Computed values

compound	space group	system	functional	result
InZr4MgC2	P-6m2	neutral Mg-site vacancy, 32-atom cell	HSE06	N(E) within ~0.4 eV of E_F 0.370 states/eV per atom
Mo2Nb5Ti5	C2/m	neutral Ti-site vacancy (next to 6 Mo, 6 Nb and 2 Ti), 36-atom cell, from the pure elements	SevenNet-l3i5 (machine-learned potential)	E_f 2.26 eV